As2 Nb3 Te1 (P-6m2)
functional: r2SCAN meta-GGA
V/N: 19 Å3/atom

Bi1 Li1 Te2 (R-3m)
functional: r2SCAN+rVV10
magnetic moment per atom: 0.0 Bohr magnetons per atom

B6 Mo1 Nb2 Tc1 (Amm2)
functional: r2SCAN meta-GGA
V/N: 10 Å3/atom

Be1 Li1 Sb1 (F-43m)
functional: HSE06 with spin-orbit coupling where it matters
conduction-band effective mass: 0.43 m_e

La5 Mo4 O16 (P1)
functional: r2SCAN+U
bulk modulus: 139 GPa

Cu3 S2 Se1 (Imm2), spin-orbit: if heavy
functional: r2SCAN meta-GGA
lowest principal value of ρ_e-ph at room temperature from r2SCAN with any correction for spin-orbit interaction: 19.43 uOhm cm
resistivity along the most resistive direction divided by that along the least resistive (r²SCAN, any spin-orbit correction included): 1.41
electron-phonon resistivity at 77 K in the Ziman approximation: 3.87 uOhm cm
phonon-limited TCR at room temperature (r2SCAN, including any SOC correction): 0.363 % per K
Drude relaxation time at room temperature (r2SCAN, with any spin-orbit correction): 8.0 fs
plasma energy ħω_p calculated with r2SCAN, including any SOC shift: 5.27 eV

SiP (P-3m1)
functional: r2SCAN meta-GGA
density: 2.26 g/cm3
ΔE vs. competing phases: 8 meV per atom
cohesive energy: 4.21 eV/atom
expt.: SiP (Cmc21): density = 2.4 g/cm³ (powder)

Ca1 Cu2 O3 (Cmmm)
functional: HSEsol
magnetic moment per atom: 0.0 Bohr magnetons per atom

(100)-oriented Ge2 La5 Pb2 surface (Cmce)
functional: r2SCAN meta-GGA
WF: 4.3 eV

KNa2CaFe2(PO4)3 (C2/c)
functional: r2SCAN+U, with HSE06's ε∞
highest optical phonon frequency for q → 0 including the nonanalytic term: 1175 1/cm
1/ε_∞ − 1/ε_0: 0.266

CsScSnS4 (C2/m)
functional: HSEsol
ΔE_f: -1.4 eV/atom

GaO (Pbca), carriers: electrons
functional: a model fitted to full electron-phonon transport (PBEsol, on bands fitted to HSE06's)
maximum n-type power factor (direction-averaged, from a model fitted to full matrix elements): 4.2 μW/(cm K²)